Simulation summary

Within hybrid DFT (HSE06), trigonal Sr₂SeBr₂ [P-3m1] is found to have a calculated minimum direct energy gap of 4.70 eV.

Within DFT (r2SCAN), monoclinic caesium tetrafluoroargentate(III) [C2/m] is found to have a mean atomic volume of 22 Å3/atom.

Within DFT (r2SCAN), tetragonal LaCoSi [P4/nmm] is found to have a G-modulus of 35 GPa and a Young modulus of 84 GPa.

monoclinic CuZn(OH)₃Cl [P2₁/m] was studied in r2SCAN+rVV10, where its mean atomic volume equals 11 Å3/atom.

Sc3Sn [Pm-3m] was studied in DFT (PBE), where its magnetic moment equals 0.5 μB per atom.

Within DFT (r2SCAN), CsNbNF3 [C2/m] is found to have a ΔH_f of -2.7 eV per atom.

orthorhombic K₄Cu₄S₅ [Cmmm] was studied in DFT (r2SCAN), where its ΔH_f equals -0.8 eV per atom.

rhombohedral Rb₂Si₄O₉ [R-3m] was studied in DFT (r2SCAN), where its ΔH_f equals -2.7 eV per atom. Experimentally, Rb2Si4O9 (phase not stated) has a formation enthalpy of -980.8 kcal/mol (single crystal, 298 K).